First-principles data

Within r2SCAN+rVV10//rev-vdW-DF2, the reaction MoCl5* + B* → MoCl4* + BCl* on Mo(111) (remark: this method puts whole depositions too far uphill) is found to have a reaction energy relative to isolated adsorbed species, without coadsorbate interactions of 0.24 eV.
Within optB88-vdW//r2SCAN+rVV10, the reaction CoCp(CO)2 → Co(C5H5)(CO)* + CO* (CoCp(CO)2 = dicarbonyl(cyclopentadienyl)cobalt) at a full inhibitor layer of butanethiol (bound by BuSH → C4H9S* + ½ H2; 5.7 per nm²), less one molecule per cell, on clean Ru(0001) (surface cell area 1.57 nm²) (remark: not checked against measurements; its electronic state is in doubt; the inhibitors move aside, over an unknown barrier) is found to have an E(adsorbed products) − E(separated reactants) of -1.65 eV.